DFT results

TiSnSb (Fddd) / DFT-PBEsol / magnetic moment: 0.00 μB per atom
InSn2Sb (I-42d) / r2SCAN+rVV10 / magnetic moment: 0.00 μB per atom
ordered BeTe0.75Se0.25 (P-4m2) / r2SCAN+rVV10 / volume: 21.0 Å³ per atom
PbNiF6 (R-3) / DFT-HSE06 / computed band gap: 2.93 eV
FeGe4Sm2 (Amm2), double counting: fixed, bands: pbesol, kelvin: 600 / PBEsol+DMFT at 600 K with a fixed double counting, paramagnetic (remark: 4f levels left out; 4f moments left out) / paramagnet's gap by DMFT: 0.0 eV / mass enhancement by DMFT: 1.42 / electronic heat capacity coefficient γ by DMFT, per formula unit: 20.2 mJ/(mol K²) / paramagnet's largest lasting local moment along one axis by DMFT: 0.63 μB / largest instantaneous local moment along one axis by DMFT: 1.789 μB
Au3NaO4 (C2/m) / DFT-r2SCAN / magnetic moment: 0.00 μB per atom
H6SiC3ONF5 (Pnma) / diffusion Monte Carlo on cohesion (with LDA's fixed nodes) / cohesive energy by diffusion Monte Carlo: 4.23 eV per atom
cubic ZrO2 (Fm-3m) / DFT-r2SCAN / shear modulus: 116 GPa / Young's modulus: 302 GPa; vs observed: Young's modulus = 210 GPa (cubic); ZrO2 (monoclinic, P21/c): shear modulus = 96.5 GPa
Cs2P2Si (Ibam) / LAK / formation energy: -0.62 eV per atom
Al2N3Ti (P-3m1) / DFT-r2SCAN / magnetic moment: 0.00 μB per atom
TlSeS (C2) / r2SCAN+rVV10 / density: 6.15 g/cm³ / energy above competing phases: 59 meV/atom / cohesive energy: 2.88 eV/atom
SnSb2Te4 (R-3m), (0001) surface / r2SCAN+rVV10 / ionization energy: 5.07 eV